First-principles data

HfTiGe [P4/nmm], Zr substituting for Hf, 1 in 8 by r2SCAN meta-GGA → substitutional energy -0.22 eV
Ti2Ni [Fd-3m], Ge substituting for Ni, 1 in 8 by SOGGA (remark: doubtful: it includes the strain energy of another functional's geometry) → substitutional energy -0.81 eV
IrGe4 [P3121], Be substituting for Ir, 1 in 6 by r²SCAN+SOC (remark: doubtful: it includes the strain energy of another functional's geometry) → substitutional energy 3.24 eV
CuCr2O4 [I41/amd], Ni substituting for Cu, 1 in 4 by optPBE-vdW (remark: doubtful: it includes the strain energy of another functional's geometry) → substitutional energy 0.07 eV
Ni₁₃Cu₃ [Amm2, #38], substitutional lithium on the nickel site (Li_Ni) (site 2 of 7), 1-in-26 replacement by PET-OMat-S (machine-learned potential) → substitutional energy -0.04 eV
B20 PdAl, substitutional zinc on the palladium site (Zn_Pd), 1-in-16 replacement by DFT (PBEsol) (remark: doubtful) → substitutional energy 1.38 eV
Al₂BP₂As [P3m1, #156], substitutional selenium on the phosphorus site (Se_P) (next to 1 B), 1-in-18 replacement by r2SCAN meta-GGA → substitutional energy 0.99 eV
chalcopyrite cadmium tin diarsenide [I4̄2d, #122], substitutional lithium on the cadmium site (Li_Cd), 1-in-8 replacement by r2SCAN meta-GGA (remark: doubtful) → substitutional energy -0.09 eV
TaTi₄C₅ [I4/m, #87], substitutional silicon on the carbon site (Si_C) (next to 2 Ta and 4 Ti), 1-in-15 replacement by DFT (PBEsol) → substitutional energy 3.49 eV
Ru₂Al₃ [I4/mmm, #139], substitutional silver on the aluminum site (Ag_Al) (next to 6 Al and 8 Ru), 1-in-15 replacement by r²SCAN+SOC → substitutional energy 3.13 eV
Ba₃FeN₃ [P6₃/m, #176], substitutional carbon on the nitrogen site (C_N), 1-in-12 replacement by DFT (PBEsol) → substitutional energy 2.16 eV
NbW₃Se₇Te [P3m1, #156], substitutional sulfur on the selenium site (S_Se) (site 4 of 7), 1-in-21 replacement by r²SCAN+D3(BJ) → substitutional energy -0.55 eV
LiUO3 [R3c], Na substituting for Li, 1 in 8 by DFT (PBEsol) → substitutional energy 0.67 eV
perovskite strontium hafnium sulfide, substitutional potassium on the strontium site (K_Sr), 1-in-8 replacement by r²SCAN+rVV10 (remark: doubtful) → substitutional energy 3.74 eV
ZnIn₂S₂Se₂ [P1, #1], substitutional arsenic on the selenium site (As_Se) (site 2 of 2), 1-in-10 replacement by DFT (PBEsol) → substitutional energy 1.78 eV
Fe11Si5 [Pm-3m], In substituting for Si (site 3 of 3), 1 in 10 by DFT (PBEsol) → substitutional energy 3.05 eV
LaYGeSe [R3m, #160], substitutional phosphorus on the germanium site (P_Ge), 1-in-7 replacement by r²SCAN+SOC (remark: doubtful: it includes the strain energy of another functional's geometry) → substitutional energy -1.98 eV
MgV₂O₆ (magnesium metavanadate) [C2/m, #12], substitutional bromine on the oxygen site (Br_O) (2-fold site), 1-in-36 replacement by HSE06 hybrid DFT (remark: doubtful: it includes the strain energy of another functional's geometry) → substitutional energy 2.06 eV
Ti₅S₄ [I4/m, #87], substitutional nitrogen on the sulfur site (N_S), 1-in-12 replacement by HSE06 hybrid DFT → substitutional energy 1.10 eV
Al₆P₂As₃Sb [P3m1, #156], substitutional tellurium on the arsenic site (Te_As) (site 3 of 3), 1-in-12 replacement by DFT (PBEsol) → substitutional energy 1.07 eV
RhSbS₃, substitutional tin on the rhodium site (Sn_Rh) in a sheet, 1-in-8 replacement by DFT-LDA (remark: doubtful: it includes the strain energy of another functional's geometry) → substitutional energy 0.51 eV
purple plague (gold dialuminide), substitutional scandium on the gold site (Sc_Au), 1-in-16 replacement by BEEF-vdW (remark: doubtful: it includes the strain energy of another functional's geometry) → substitutional energy 2.00 eV
HfTi4NbN6 [P3m1], Bi substituting for Ti (site 1 of 4), 1 in 16 by HSE06 hybrid DFT (remark: doubtful: it includes the strain energy of another functional's geometry) → substitutional energy 9.61 eV
LaPt₄Ag [F4̄3m, #216], substitutional gold on the silver site (Au_Ag), 1-in-4 replacement by BLYP → substitutional energy -0.08 eV